| formula | system | functional | remark | binding energy of the Cu 2p3/2 photoemission line (zero at the Fermi level, calibrated using one measured line) [eV] | Cu 2p3/2 binding energy shift relative to the substrate peak [eV] |
|---|---|---|---|---|---|
| bare Cu(111) | surface Cu atom (bonded to H and 9 Cu; 0.1 Å above the adsorbate-free surface's top heavy atom; one of 3 alike) beside the adsorbed product of the step H2O → OH* + H* (H2O dissociates at a bond to H), coverage 1.14 per nm² | PBEsol ΔSCF on r2SCAN+rVV10 geometries | the product may have lower forms | 932.71 | -0.10 |